With DFT-PBE, we obtain for CuAu-I Ga0.5Al0.5As a Hill shear modulus of 40.24 GPa, a Hill-averaged Young's modulus of 99.84 GPa, a ν_VRH of 0.241, an isotropic aggregate VP of 5.212 km/s, an isotropic aggregate VS of 3.046 km/s and a θD^el of 350.6 K.

Calculations on Co3 Rh3 Ti2 (P-4m2) with PET-OMat-S (machine-learned potential) yield a Hill shear modulus of 97.61 GPa, a Hill-averaged Young's modulus of 249.6 GPa, a stiffness matrix element C11 of 260.2 GPa, a stiffness matrix element C12 of 153.0 GPa, a stiffness matrix element C13 of 146.7 GPa and a stiffness matrix element C33 of 277.9 GPa.

Calculations on Cl3 Li1 N3 Na2 Sc3 (Cm) with PET-MAD-S 1.6 (machine-learned potential) yield a Hill shear modulus of 44.74 GPa, a Hill-averaged Young's modulus of 108.9 GPa, an ω_max(Γ) of the simulation cell of 577.6 1/cm, a mixing energy relative to NaScNCl and LiScNCl in the R3m structure of 3.419 meV per atom, a ν_VRH of 0.217 and an isotropic aggregate VP of 6.423 km/s.

With MEAM (force field), we obtain for Fe3 Mn1 (Pm-3m) a Hill shear modulus of 46.35 GPa, a Hill-averaged Young's modulus of 127.1 GPa, an ω_max(Γ) of the simulation cell of 218.5 1/cm, an enthalpy of mixing ΔH_mix with respect to pure Fm-3m iron and Fm-3m manganese of -13.65 meV per atom, a ν_VRH of 0.371 and an isotropic aggregate VP of 5.397 km/s.

Calculations on Al2 Ga1 In1 O6 (R3) with MACE-MPA-0 (machine-learned potential) yield a Hill shear modulus of 94.74 GPa, a Hill-averaged Young's modulus of 244.7 GPa, an ω_max(Γ) of the simulation cell of 665.8 1/cm, a mixing energy relative to GaAlO3 and InAlO3 in the R32 structure of 4.378 meV per atom, a ν_VRH of 0.291 and an isotropic aggregate VP of 7.628 km/s.

Calculations on In3GaSb3P (R3m) with PET-MAD-S 1.6 (machine-learned potential) yield a Hill shear modulus of 23.53 GPa, a Hill-averaged Young's modulus of 60.70 GPa, an ω_max(Γ) of the simulation cell of 282.1 1/cm, a mixing energy relative to In3GaP4 and In3GaSb4 in the P-43m structure of 38.78 meV per atom, a ν_VRH of 0.290 and an empirical-model Hv of 3.552 GPa.

Calculations on CaMg7O2F12 (Pm) with SevenNet-0 (machine-learned potential) yield a Hill shear modulus of 42.27 GPa, a Hill-averaged Young's modulus of 107.7 GPa, an ω_max(Γ) of the simulation cell of 542.0 1/cm, a mixing energy relative to Mg4OF6 and Ca4OF6 in the P42/nmc structure of 3.483 meV per atom, a ν_VRH of 0.275 and an isotropic aggregate VP of 6.610 km/s.

Calculations on Ba1 Pb1 S4 Sn2 (C2/m) with DFT-PBEsol yield a Hill shear modulus of 25.44 GPa, a Hill-averaged Young's modulus of 65.29 GPa, a ν_VRH of 0.283, an isotropic aggregate VP of 3.881 km/s and an isotropic aggregate VS of 2.134 km/s.